Simulation summary

1. cubic copper diselenide, substitutional Fe on the Cu site, sublattice concentration 1/8: r2SCAN (remark: doubtful: it includes the strain energy of another functional's geometry) substitution energy E_sub -0.27 eV
2. SD-Li2PNO2, substitutional Sn on the P site, sublattice concentration 1/6: PET-OMat-S (machine-learned potential) substitution energy E_sub 5.53 eV
3. barium (Ba) in Im-3m, substitutional La impurity, sublattice concentration 1/32: r2SCAN (remark: doubtful: it includes the strain energy of another functional's geometry) substitution energy E_sub 0.66 eV
4. β-Ge3N4 in P63/m, O substituting for N (site 2 of 2), 1 in 16: PBEsol substitution energy E_sub -0.43 eV